{"compound": "CuInP₂S₆-type CuInP₂Se₆ monolayer", "system": "biaxial strain ε = +4%, optimized from a polar starting geometry, P↑", "method": "r2SCAN+rVV10", "remark": "not checked against measurements", "shortest In-Se distance (In with 6 neighbors) [Å]": 2.74, "longest In-Se distance (In with 6 neighbors) [Å]": 2.93, "Cu-Se distance (Cu with 3 neighbors) [Å]": 2.38}